First-principles data

Compound	Space group	Case	Theory	Superconducting temperature with 0.1 holes per atom in r2SCAN [K]	Superconducting temperature by anisotropic theory with 0.1 holes per atom in r2SCAN [K]	Electron-phonon coupling λ with 0.1 holes per atom in r2SCAN	Logarithmic mean energy of the phonons that couple with 0.1 holes per atom in r2SCAN [meV]
Cd5SeS4	I-4	carriers: holes, per-atom: 0.1	r²SCAN	0.0	0.0	0.18	8.5
tetragonal Al2SnTe	I-42d	carriers: holes, per-atom: 0.1	r²SCAN	5.7	5.8	0.85	10.4
LiBe2GaTe4	I-42m	carriers: holes, per-atom: 0.1	r²SCAN	1.7	1.7	0.58	9.5
ZnAlSbTe	Pmm2	carriers: holes, per-atom: 0.1	r²SCAN	0.2	0.2	0.36	9.4
CuCd2GaTe4	I-4	carriers: holes, per-atom: 0.1	r²SCAN	0.0	0.0	0.24	7.4
orthorhombic Ga2AlN3	Cmc21	carriers: holes, per-atom: 0.1	r²SCAN	0.0	0.0	0.24	35.3
orthorhombic Ag2CdGeS4	Pmn21	carriers: holes, per-atom: 0.1	r²SCAN	0.3	0.4	0.40	8.8
AgZnGaTe3	C2221	carriers: holes, per-atom: 0.1	r²SCAN	0.0	0.0	0.34	6.7
monoclinic AgCdGaTe3	Cc	carriers: holes, per-atom: 0.1	r²SCAN	0.0	0.0	0.28	6.0